DFT results

When Al5GaP4As2 in P3m1 is calculated with HSE06, the ΔE_f is -0.66 eV/atom.
We ran HSE06 on Cu2Ge3O8 in C2/m (remark: not the ground state) and found that its highest spin magnetic moment among all atomic sites is 0.784 μ_B.
We ran r2SCAN on a (11-20)-cut slab of TlVF2 (about 10 Å thick (on the ordered crystal's own axes)) and found that its density of states within about 0.2 eV of the Fermi energy is 0.183 states/eV per atom, its electron spin polarization in an energy window around E_F is 29.91 % and its highest spin magnetic moment among all atomic sites is 2.430 μ_B.
We ran r²SCAN+rVV10 on a substitutional mercury impurity at the silver site (Hg_Ag) in TiAg3NaTe4 in P-43m (1 in 12) and found that its M_tot per cell is 1 μ_B and its highest spin magnetic moment among all atomic sites is 0.495 μ_B.
We ran HSE06 on MnPt2Al in P4/mmm (remark: not the ground state) and found that its density of states within about 0.2 eV of the Fermi energy is 0.199 states/eV per atom, its electron spin polarization in an energy window around E_F is 3.84 % and its highest spin magnetic moment among all atomic sites is 4.342 μ_B.
We ran GW (G0W0 from r²SCAN) on Al5NP4 in I-4 and found that its theoretical maximum bandgap in the neighbourhood of the Fermi energy is 2.378 eV and its theoretical energy of the lowest unoccupied state relative to the highest occupied state is 2.378 eV.
We ran TM on a substitutional oxygen impurity at the nitrogen site (O_N) in V4CP2N in P-3m1 (1 in 4) (remark: doubtful: it includes the strain energy of another functional's geometry) and found that its substitution energy E_sub is -0.86 eV.
We ran r2SCAN on a neutral hafnium-on-gallium antisite (Hf_Ga) in GaHf2C in R3m (28-atom cell) and found that its maximum host-atom displacement Δr_max is 0.169 angstrom.
We ran PBEsol on neutral hydrogen at an interstitial site (H_i) in SnAl5Ca2Sr3 in P-6m2 (33-atom cell, from the pure elements) and found that its E_f is -0.34 eV.
We ran HISS on an atomically thin sheet of Sn3Zr2S7Se3 in Cm (2 layers) and found that its ionization potential is 7.08 eV.
When RhLaBa2(100) surface in P4/nmm (6.1 Å film) is calculated with vdW-DF-cx (remark: doubtful), the work function φ is 0.99 eV.
When a neutral oxygen vacancy (V_O) in CoK2CsO2 in I4/mmm (30-atom cell) is calculated with r2SCAN, the M_tot per cell is 10 μ_B and the highest spin magnetic moment among all atomic sites is 1.859 μ_B.
When a neutral strontium self-interstitial (Sr_i) in Mg2Sr6N in Fm-3m (36-atom cell) is calculated with PBEsol, the density of states within about 0.4 eV of the Fermi energy is 0.930 states/eV per atom.
When Ir3VTi2 in P4/mmm is calculated with BEEF-vdW (remark: doubtful: it includes the strain energy of another functional's geometry), the ΔE_f is -0.69 eV/atom.
We ran r²SCAN+SOC on a substitutional indium impurity at the silver site (In_Ag) in Bi3Ag2Au3 in P6_3/mcm (1 in 8) and found that its density of states within about 0.4 eV of the Fermi energy is 0.382 states/eV per atom.
We ran LDA on Pb substituting for V in VN in I41md (1 in 18) (remark: doubtful: the moment doesn't fit the electron count, so bands are partly filled on this k-mesh) and found that its M_tot per cell is 0.619 μ_B and its highest spin magnetic moment among all atomic sites is 0.146 μ_B.